{"compound": "BiSn3Au3 (0001) surface", "space_group": "R-3, no. 148", "system": "12.1 Å film", "method": "PBEsol", "density of states within about 0.2 eV of the Fermi level [states/eV per atom]": 0.458}